compound; system; functional; remark; electronic energy of the fourth transition state relative to the separated reactants (Ge-O forms) [kJ/mol]; electronic energy of the fourth intermediate relative to the separated reactants (adduct) [kJ/mol]; electronic energy of the fifth transition state relative to the separated reactants (Ge-N breaks) [kJ/mol]; electronic energy of the product complex relative to the separated reactants [kJ/mol]
GeF₃-NHGe(OH)₃ + H2O reaction (aq, Ge–N cleavage, cluster model of oxidized Ge nitride surface); 3 further explicit waters, in pure water, associative path; ωB97M-V/SMD//B3LYP-D4; this method missed its lab check; -92.6; -134.7; -84.3; -140.6